Simulation summary

r²SCAN gives Ca2MgNi4As3 [P-4m2, #115] a R at λ = 450 nm of 37 %, a R at λ = 550 nm of 48 %, a R at λ = 633 nm of 55 % and a R at λ = 650 nm of 56 %.
r²SCAN predicts that V2AuGa [P4/nmm, #129] has a R at λ = 450 nm of 55 %, a R at λ = 550 nm of 53 %, a R at λ = 633 nm of 49 % and a R at λ = 650 nm of 49 %.
r²SCAN predicts that CaMg2Cu [Cmcm, #63] has a R at λ = 450 nm of 76 %, a R at λ = 550 nm of 69 %, a R at λ = 633 nm of 63 % and a R at λ = 650 nm of 65 %.
r²SCAN predicts that GdThPd2 [Amm2, #38] has a R at λ = 450 nm of 44 %, a R at λ = 550 nm of 49 %, a R at λ = 633 nm of 50 % and a R at λ = 650 nm of 50 %.
r²SCAN predicts that SrRhPt2Ga4 [R-3m, #166] has a R at λ = 450 nm of 43 %, a R at λ = 550 nm of 52 %, a R at λ = 633 nm of 56 % and a R at λ = 650 nm of 56 %.
r²SCAN predicts that Li6Pt2Cu [R-3m, #166] has a R at λ = 450 nm of 55 %, a R at λ = 550 nm of 49 %, a R at λ = 633 nm of 45 % and a R at λ = 650 nm of 46 %.
r²SCAN gives TiAl3C3 [P6_3/mmc, #194] a R at λ = 450 nm of 26 %, a R at λ = 550 nm of 28 %, a R at λ = 633 nm of 32 % and a R at λ = 650 nm of 32 %.
r²SCAN gives Rb2K6Au2O [P-31m, #162] a R at λ = 450 nm of 4 %, a R at λ = 550 nm of 22 %, a R at λ = 633 nm of 39 % and a R at λ = 650 nm of 44 %.
r²SCAN gives CuNi3Se8 [C2/m, #12] a R at λ = 450 nm of 57 %, a R at λ = 550 nm of 62 %, a R at λ = 633 nm of 63 % and a R at λ = 650 nm of 63 %.
r²SCAN+rVV10 predicts that MnCrS4 [C2/m] has a R at λ = 450 nm of 38 %, a R at λ = 550 nm of 34 %, a R at λ = 633 nm of 35 % and a R at λ = 650 nm of 35 %.
r²SCAN+rVV10 gives Sc2PTe2 [R-3m, #166] a R at λ = 450 nm of 33 %, a R at λ = 550 nm of 28 %, a R at λ = 633 nm of 32 % and a R at λ = 650 nm of 35 %.
r²SCAN gives VNi15Sn4 [P4/mmm] a R at λ = 450 nm of 56 %, a R at λ = 550 nm of 65 %, a R at λ = 633 nm of 67 % and a R at λ = 650 nm of 68 %.
r²SCAN predicts that YRhAl [Pnma] has a R at λ = 450 nm of 55 %, a R at λ = 550 nm of 53 %, a R at λ = 633 nm of 51 % and a R at λ = 650 nm of 54 %.
r²SCAN+rVV10 predicts that CoPd3Te8 [C2/m, #12] has a R at λ = 450 nm of 64 %, a R at λ = 550 nm of 67 %, a R at λ = 633 nm of 69 % and a R at λ = 650 nm of 69 %.
r²SCAN predicts that BaAg6Sn6 [Immm, #71] has a R at λ = 450 nm of 65 %, a R at λ = 550 nm of 68 %, a R at λ = 633 nm of 68 % and a R at λ = 650 nm of 69 %.
r²SCAN predicts that CaLaCuSi3 [Fmmm, #69] has a R at λ = 450 nm of 45 %, a R at λ = 550 nm of 45 %, a R at λ = 633 nm of 42 % and a R at λ = 650 nm of 41 %.